Calculated properties

formula	space group	case	functional	ionization potential [eV]
triclinic Cu5O10As2(110) surface	P-1	terminated by CuO over O, from the bulk band edges	DFT-HSE06	7.53
Cs2PtCl4	P4/mmm	(111) surface, ending in Cl over Cs2PtCl2, from the bulk band edges	r2SCAN+rVV10	5.84
rhombohedral CaSrTe2(21-34) surface	R-3m	terminated by CaSrTe2 over CaSrTe2, from the bulk band edges	r2SCAN+rVV10	4.70
orthorhombic VHfLa2N5(010) surface	Cmc2_1	terminated by N over N, from the bulk band edges	DFT-HSE06	5.92
cubic CdMg3Se4(100) surface	P-43m	terminated by half a layer of Mg over 2 Se, from the bulk band edges	DFT-HSE06	6.14
monoclinic barium bromosilicate (Ba5SiO4Br6)	C2/c	(12-1) slab, terminated by Si over BaOBr2, from the bulk band edges	r2SCAN+rVV10	5.74
monoclinic Nb3Se5Cl7(10-1) surface	P2_1/m	terminated by 3 Se over Cl, from the bulk band edges	r2SCAN+rVV10	5.64
C22H18CuN10O14S4	P-1	(001) surface, ending in O (out of OH) over H, N, O (out of ON), O, half a plane of C, C, N (out of NH), half a plane of C, O, CO, ONH, CO (out of COH) and C, from the bulk band edges	r2SCAN+rVV10	6.91
hexagonal Rb2Mo3O12Se(0001) surface	P6_3	terminated by Se over RbO3, from the bulk band edges	DFT-r2SCAN	6.12
tetragonal Mn2Rb3Cl7(101) surface	I4/mmm	terminated by half a layer of Cl over MnCl, Cl and Rb, from the bulk band edges	r2SCAN+U+rVV10	6.63
tetragonal SZO(110) surface	-	terminated by O over Zr2O2, from the bulk band edges	DFT-HSE06	6.55
Tutton salt Rb2Ni(SeO4)2·6H2O(010) surface	-	terminated by O over OH, from the bulk band edges	DFT-HSE06	7.66